First-principles data

We ran PBE+D3(BJ) on TiPt3S6Se2 (space group P3m1) and found that its crystallographic density D_x is 7.357 g/cc, its mean nearest-neighbour (NN) spacing is 2.428 angstrom, its unit-cell parameter a is 3.580 angstrom, its c-axis length is 20.00 angstrom and its average Ti-site bond length (6 nearest neighbors) is 2.464 angstrom. When NiAl3 (space group I4/mmm) is calculated with DFT-PBE, the crystallographic density D_x is 4.066 g/cc, the mean nearest-neighbour (NN) spacing is 2.713 angstrom, the unit-cell parameter a is 3.837 angstrom, the c-axis length is 7.746 angstrom and the average Al-site bond length (12 nearest neighbors) is 2.722 angstrom. Measurements on NiAl3 (ε, Pnma) find a density of 3.95 g/cm³. We ran DFT-PBE on Li3Te4NbO12 (space group P1) and found that its crystallographic density D_x is 4.625 g/cc, its mean nearest-neighbour (NN) spacing is 1.908 angstrom, its unit-cell parameter a is 5.680 angstrom, its lattice constant b is 6.580 angstrom, its c-axis length is 7.988 angstrom and its average Nb-site bond length (5 nearest neighbors) is 1.998 angstrom. When B2NSb (space group C2/m) is calculated with rev-vdW-DF2, the crystallographic density D_x is 5.064 g/cc, the mean nearest-neighbour (NN) spacing is 1.701 angstrom, the unit-cell parameter a is 14.11 angstrom, the lattice constant b is 2.754 angstrom, the c-axis length is 5.666 angstrom and the angle β between the conventional lattice vectors a and c is 110.3 degrees. When FeSn2 (space group I4/mcm) (alternating spin-up and spin-down (110) planes) is calculated with DFT-PBEsol, the crystallographic density D_x is 8.951 g/cc and the mean nearest-neighbour (NN) spacing is 2.705 angstrom. We ran DFT-PBEsol on MgGeSb2 (space group Pna21) and found that its crystallographic density D_x is 4.525 g/cc, its mean nearest-neighbour (NN) spacing is 2.676 angstrom, its unit-cell parameter a is 7.606 angstrom, its lattice constant b is 9.013 angstrom, its c-axis length is 7.290 angstrom and its average Sb-site bond length (4 nearest neighbors) is 2.731 angstrom. We ran DFT-PBEsol on FeNiSbI (space group P3m1) and found that its crystallographic density D_x is 8.494 g/cc, its mean nearest-neighbour (NN) spacing is 2.566 angstrom, its unit-cell parameter a is 3.929 angstrom, its c-axis length is 5.311 angstrom and its average I-site bond length (6 nearest neighbors) is 2.662 angstrom. When LiGaTe2 (space group R3m) is calculated with DFT-PBE, the crystallographic density D_x is 4.498 g/cc, the mean nearest-neighbour (NN) spacing is 2.625 angstrom, the unit-cell parameter a is 4.411 angstrom, the c-axis length is 21.82 angstrom and the average Ga-site bond length (4 nearest neighbors) is 2.733 angstrom.